Within HSE, barium oxide (BaO) [F-43m, No. 216] is found to have a calculated VBM–CBM gap of 3.61 eV. Measurements on BaO (Fm-3m) find a band gap of 4.2 eV (single crystal).
The (11-20) surface of LiSrP [P63/mmc] (8.7 Å film) was studied in TASK, where its conduction band minimum below the vacuum level equals 0.55 eV.
Within PBE0, zirconium vanadium oxide (ZrVO4) [C2/m, No. 12] is found to have a calculated largest gap near E_F of 3.827 eV, a calculated electronic gap between occupied and empty levels of 3.827 eV and a max. atomic spin moment m_s of 0.791 Bohr magnetons.
A P_{O} center in K2H6PbO6 [R-3, No. 148] (1 of 24 replaced) was studied in r²SCAN (remark: doubtful: two programs disagree under PBEsol), where its max. atomic spin moment m_s equals 0.132 Bohr magnetons.